Computed values

## SrPtCuGa<sub>2</sub> (space group Cmme, orthorhombic), Sn<sub>Ga</sub> defect (5-fold site), 1 out of 12
r²SCAN+rVV10 results
remark: doubtful: it includes the strain energy of another functional's geometry
substitution energy E<sub>sub</sub>: -0.11 eV

## Na<sub>3</sub>Mn<sub>2</sub>SbO<sub>6</sub> (space group C2/m, monoclinic), Zn<sub>Mn</sub> defect, 1 out of 6
r²SCAN+rVV10 results
substitution energy E<sub>sub</sub>: 0.70 eV

## In<sub>6</sub>GaTe<sub>4</sub>Se<sub>3</sub> (space group Cm, monoclinic), Cl<sub>Se</sub> defect (site 3 of 3), 1 out of 9
MS0 results
remark: doubtful: it includes the strain energy of another functional's geometry
substitution energy E<sub>sub</sub>: -0.30 eV

## ordered Cd<sub>0.125</sub>Zn<sub>0.875</sub>S<sub>0.875</sub>Se<sub>0.125</sub> (space group P3m1, trigonal), Br<sub>Se</sub> defect, 1 out of 4
SOGGA results
remark: doubtful: it includes the strain energy of another functional's geometry
substitution energy E<sub>sub</sub>: 0.59 eV

## Cd<sub>2</sub>GeAs<sub>4</sub> (space group Pnma, orthorhombic), Li<sub>As</sub> defect (4-fold site), 1 out of 16
HSE results
remark: doubtful: it includes the strain energy of another functional's geometry
substitution energy E<sub>sub</sub>: 0.71 eV

## Co<sub>2</sub>HfSi<sub>2</sub> (space group I4/mmm, tetragonal), Sb<sub>Co</sub> defect, 1 out of 10
r²SCAN+rVV10 results
substitution energy E<sub>sub</sub>: 4.53 eV

## Cu<sub>2</sub>CdSiS<sub>4</sub> (space group Pmn2<sub>1</sub>, orthorhombic), Se<sub>S</sub> defect (site 1 of 3), 1 out of 16
MACE-MPA-0 (machine-learned potential) results
substitution energy E<sub>sub</sub>: 0.31 eV

## ZnAs2 (space group P43212), Hg substituting for Zn, 1 in 16
SevenNet-0 (machine-learned potential) results
substitution energy E<sub>sub</sub>: 0.54 eV

## AgHg2BS4 (space group Pmn21), Se substituting for S (site 3 of 3), 1 in 16
r²SCAN+SOC results
remark: doubtful: it includes the strain energy of another functional's geometry
substitution energy E<sub>sub</sub>: 0.20 eV

## sphalerite (zinc sulfide), Sn<sub>Zn</sub> defect, 1 out of 16
PET-OMat-S+D3(BJ) (machine-learned potential) results
substitution energy E<sub>sub</sub>: 2.04 eV

## Ti<sub>4</sub>Co<sub>7</sub>Ge<sub>6</sub> (space group Im-3m, cubic), W<sub>Ge</sub> defect, 1 out of 12
optPBE-vdW results
remark: doubtful: it includes the strain energy of another functional's geometry
substitution energy E<sub>sub</sub>: 1.36 eV

## Si11C (space group P3m1), Ge substituting for C, 1 in 4
r²SCAN+SOC results
substitution energy E<sub>sub</sub>: -2.65 eV

## perovskite zinc metagermanate (space group Pnma, orthorhombic), Ag<sub>Zn</sub> defect, 1 out of 8
DFT-LDA results
remark: doubtful: it includes the strain energy of another functional's geometry
substitution energy E<sub>sub</sub>: 4.06 eV

## In6AlAs6Sb (space group Cm), Sn substituting for As (site 2 of 6), 1 in 18
MACE-MPA-0 (machine-learned potential) results
substitution energy E<sub>sub</sub>: 0.89 eV

## Mg<sub>2</sub>Pt (space group I4/mcm, tetragonal), Mn<sub>Mg</sub> defect, 1 out of 16
HSE results
substitution energy E<sub>sub</sub>: 0.39 eV

## TiMo<sub>3</sub>Te<sub>8</sub> (space group Pmm2, orthorhombic), Bi<sub>Te</sub> defect (site 3 of 4), 1 out of 16
HSE results
remark: doubtful: it includes the strain energy of another functional's geometry
substitution energy E<sub>sub</sub>: 1.24 eV

## La<sub>2</sub>MnIr<sub>4</sub>As<sub>3</sub> (space group C222, orthorhombic), Pb<sub>As</sub> defect (4-fold site), 1 out of 9
GGA-PBEsol results
remark: not the ground state; doubtful: it relaxed to a cell whose proportions differ from the given one's by over 8%
substitution energy E<sub>sub</sub>: 2.08 eV

## Sn<sub>2</sub>Si<sub>5</sub> (space group C2/m, monoclinic), Bi<sub>Si</sub> defect (site 2 of 5), 1 out of 30
SevenNet-0 (machine-learned potential) results
substitution energy E<sub>sub</sub>: 0.52 eV

## SrMgIn<sub>3</sub> (space group I-4m2, tetragonal), Ag<sub>In</sub> defect (5-fold site), 1 out of 15
GGA-PBEsol results
substitution energy E<sub>sub</sub>: -0.05 eV

## D022 TaPd<sub>3</sub> (space group I4/mmm, tetragonal), Fe<sub>Pd</sub> defect (site 1 of 2), 1 out of 27
GGA-PBEsol results
substitution energy E<sub>sub</sub>: 1.07 eV

## Hf<sub>3</sub>AlN (space group Cmcm, orthorhombic), F<sub>N</sub> defect, 1 out of 6
r²SCAN results
substitution energy E<sub>sub</sub>: 0.92 eV

## Mg<sub>3</sub>MnO<sub>4</sub> (space group Pmmm, orthorhombic), N<sub>O</sub> defect (site 1 of 3), 1 out of 16
GGA-PBEsol results
substitution energy E<sub>sub</sub>: 4.36 eV

## CaZrTi<sub>2</sub>O<sub>7</sub> (space group C2, monoclinic), P<sub>O</sub> defect (site 3 of 4), 1 out of 21
DFT-LDA results
remark: doubtful: it includes the strain energy of another functional's geometry
substitution energy E<sub>sub</sub>: 6.52 eV

## Ga<sub>6</sub>AlP<sub>4</sub>As<sub>3</sub> (space group Imm2, orthorhombic), Sn<sub>P</sub> defect (site 2 of 4), 1 out of 8
HSE results
remark: doubtful
substitution energy E<sub>sub</sub>: 2.22 eV

## SrMgH<sub>4</sub> (space group Cmc2<sub>1</sub>, orthorhombic), Ba<sub>Sr</sub> defect, 1 out of 8
SevenNet-0 (machine-learned potential) results
substitution energy E<sub>sub</sub>: -0.06 eV

## ordered W<sub>0.8</sub>Mo<sub>0.2</sub>S<sub>2</sub> (space group R3m, rhombohedral), As<sub>S</sub> defect (site 5 of 10), 1 out of 30
rVV10 results
substitution energy E<sub>sub</sub>: 1.96 eV

## Hf<sub>3</sub>InN (space group Cmcm, orthorhombic), Pb<sub>In</sub> defect, 1 out of 6
GGA-PBEsol results
substitution energy E<sub>sub</sub>: 0.38 eV

## Ti<sub>4</sub>Nb<sub>2</sub>CN<sub>5</sub> (space group C2/m, monoclinic), O<sub>N</sub> defect (site 3 of 3), 1 out of 15
r²SCAN results
substitution energy E<sub>sub</sub>: -1.73 eV

## skippenite (Bi<sub>2</sub>Se<sub>2</sub>Te) (space group R-3m, rhombohedral), O<sub>Se</sub> defect, 1 out of 14
r²SCAN+D3(BJ)-ATM results
remark: doubtful: it includes the strain energy of another functional's geometry
substitution energy E<sub>sub</sub>: -0.54 eV

## sodium tetraselenide (space group I-42d, tetragonal), Bi<sub>Se</sub> defect (4-fold site), 1 out of 32
r²SCAN+D3(BJ) results
substitution energy E<sub>sub</sub>: 1.10 eV

## Zr<sub>4</sub>AuC<sub>2</sub>As (space group P-6m2, hexagonal), Mo<sub>Zr</sub> defect (site 2 of 2), 1 out of 16
PET-OMAD-S (machine-learned potential) results
substitution energy E<sub>sub</sub>: 1.30 eV

## HgZn2O3 (space group Fdd2), Ga substituting for Zn (site 1 of 3), 1 in 8
DFT-LDA results
remark: doubtful: it includes the strain energy of another functional's geometry
substitution energy E<sub>sub</sub>: -1.01 eV